Calculated properties

We ran r2SCAN+rVV10 on CsMgHfF7 (space group Cmcm) and found that its V/N is 14.8 Å3/atom.

We ran r2SCAN+rVV10 on CsSc12Si2Te12 (space group P2/m) and found that its shear modulus G is 35 GPa and its E is 86 GPa.

When Ca₃Pt₂ (space group R3̄) is calculated with DFT (r2SCAN), the heat of formation is -0.91 eV/atom.

We ran G0W0 from r2SCAN on InNbMoO₇ (space group P2₁/m) and found that its calculated Eg (G0W0) is 3.08 eV.

When MnFe3N5 (space group P3m1) is calculated with DFT (r2SCAN), the mass per unit volume is 5.37 g/cm3, the E_hull (compound itself excluded from the hull) is 253 meV per atom, the cohesive energy (E_coh) is 4.55 eV/atom and the DOS at EF is 0.39 per eV per atom.

We ran DFT (r2SCAN) on BeZnSi2As4 (space group Pc) and found that its bulk modulus K is 80 GPa.

We ran DFT (r2SCAN) on Na3Er4MgPd24O32 (space group Imm2) (remark: 4f moments left out) and found that its magnetic moment is 0.00 Bohr magnetons per atom.

We ran DFT (r2SCAN) on Co3Sn2 (space group Pnma) and found that its V/N is 15.3 Å3/atom.

We ran DFT (r2SCAN) on ScZr₃C₃Sb (space group P6₃mc) and found that its magnetic moment is 0.00 Bohr magnetons per atom.

We ran r2SCAN, of the electrons alone, at long wavelengths on ZnMo2O7 (space group P21) and found that its refractive index n is 1.768 and its optical birefringence is 0.104.

We ran the study of doping limits (r2SCAN+rVV10, against HSE06's band edges) on HgIr₂S₄ (space group Fd3̄m) and found that its p-type pinning energy relative to the VBM is -0.37 eV and its n-type dopability limit below the conduction-band minimum (CBM) is 0.38 eV.

We ran r2SCAN+rVV10 on a (1 0 1̄)-oriented Na₂MgHfTe₄ surface (space group P2/m) (remark: may be polar) and found that its surface energy γ is 0.46 J m-2.

We ran DFT (r2SCAN) on Hf₃Hg₂B₄ (space group P3̄m1) and found that its bulk modulus K is 161 GPa.

We ran DFT (r2SCAN) on Sr₁₀AgO₂(PO₄)₆ (space group P3̄) and found that its bulk modulus K is 80 GPa.

We ran DFT (r2SCAN) on MgVOsIr (space group Pmma) and found that its magnetic moment is 0.00 Bohr magnetons per atom.

When NaSbOF4 (space group C2/c) is calculated with r2SCAN+rVV10, the calculated band-gap energy is 4.20 eV.

We ran HSEsol on Ba₁₂PbZn₁₂ZrS₂₈ (space group I4/m) and found that its magnetic moment is 0.00 Bohr magnetons per atom.

When a (2 1 0)-oriented IrO₂ surface (space group Pa3̄) is calculated with DFT (r2SCAN), the surface energy γ is 2.21 J m-2.

We ran DFT (r2SCAN) on Y3O2 (space group Immm) and found that its heat of formation is -2.40 eV/atom.

We ran DFT (r2SCAN) on Co₂Ni₂Zn (space group I4/mmm) and found that its V/N is 11.1 Å3/atom.

When TaZnGa₂ (space group I4̄m2) is calculated with DFT (r2SCAN), the shear modulus G is 89.5 GPa and the E is 222 GPa.

We ran the study of doping limits (r2SCAN+rVV10, against HSE06's band edges) on GeSi₅ (space group C2) and found that its p-type pinning energy relative to the VBM is -0.29 eV, its n-type dopability limit below the conduction-band minimum (CBM) is -1.05 eV and its larger of the n-type and p-type doping limits is -0.29 eV.

When Lu₂SnO (space group Cmcm) is calculated with HSEsol, the calculated band-gap energy is 0.00 eV.

We ran r2SCAN+D4 on H₂Si₂O₃ (space group P321) and found that its mass per unit volume is 1.74 g/cm3. Experiment gives H2Si2O3 (R-3) a density of 1.88 g/cm³ (293 K).

We ran r2SCAN+rVV10 on Sr₅Bi₃O (space group I4/mcm) and found that its bulk modulus K is 35 GPa.

When Pr₂OBr₂ (space group P4̄m2) is calculated with rev-vdW-DF2, the mass per unit volume is 6.35 g/cm3 and the E_hull (compound itself excluded from the hull) is -10 meV per atom.

When CsKLi₄Se₂S (space group P4/nmm) is calculated with hybrid DFT (HSE06), the V/N is 23.2 Å3/atom.

We ran DFT (r2SCAN) on Ti₄C₃N (space group Pm3̄m) and found that its bulk modulus K is 274 GPa.

When Ra2As (space group P-3m1) is calculated with r2SCAN+rVV10, the V/N is 57.1 Å3/atom.

When CsZr5N6 (space group P-3m1) is calculated with r2SCAN+rVV10, the V/N is 13.7 Å3/atom.

When ordered Ba₀.₇₅Sr₀.₂₅O₂ (space group P2/c) is calculated with r2SCAN+rVV10, the magnetic moment is 0.00 Bohr magnetons per atom.

We ran DFT (r2SCAN) on CuV₃O₉ (space group P6̄c2) and found that its heat of formation is -2.04 eV/atom.